Calculated properties

GeSi5C6 (P3m1) | GFN1-xTB (tight binding) | lowest ω_opt(Γ) (< 0 if imaginary) 102.3 cm^-1
Sr2N (R-3m), +2.4% uniaxial strain along [0001] | PET-OMAD-S (machine-learned potential) | lowest ω_opt(Γ) (< 0 if imaginary) 100.7 cm^-1
Mg₂BiCl (R3m, rhombohedral) | MACE-MPA-0 (machine-learned potential) | lowest ω_opt(Γ) (< 0 if imaginary) -49.32 cm^-1
TaMo₂N₃ (P-3m1, trigonal) | PET-MAD-S 1.6 (machine-learned potential) | lowest ω_opt(Γ) (< 0 if imaginary) 74.75 cm^-1
NaV₂S₄ (P2/m, monoclinic) | MACE-MPA-0 (machine-learned potential) | lowest ω_opt(Γ) (< 0 if imaginary) -90.72 cm^-1
HfTiB₄ (P6/mmm, hexagonal), +3.6% axial strain in the [0001] direction | DFT (r2SCAN) | lowest ω_opt(Γ) (< 0 if imaginary) 208.2 cm^-1
FeCo₂Cu (P4/mmm, tetragonal) | EAM (force field) | lowest ω_opt(Γ) (< 0 if imaginary) 190.1 cm^-1
AgCuAl (P3m1, trigonal), at 6 GPa | DFT (r2SCAN) | lowest ω_opt(Γ) (< 0 if imaginary) 86.28 cm^-1
GaBP₂ (P-4m2, tetragonal) | DFT (r2SCAN) | lowest ω_opt(Γ) (< 0 if imaginary) 176.8 cm^-1
ZrMoS₄ (P-6m2, hexagonal), (0001) biaxial strain, ε_∥ = -2.4%, ε_⊥ = 0 | DFT-LDA | lowest ω_opt(Γ) (< 0 if imaginary) 27.90 cm^-1
SrCaRu₂O₆ (Amm2, orthorhombic) | MACE-MPA-0 (machine-learned potential) | lowest ω_opt(Γ) (< 0 if imaginary) 104.4 cm^-1
Ta₂AgCu₃ (P3m1, trigonal) | SevenNet-0 (machine-learned potential) | lowest ω_opt(Γ) (< 0 if imaginary) 38.04 cm^-1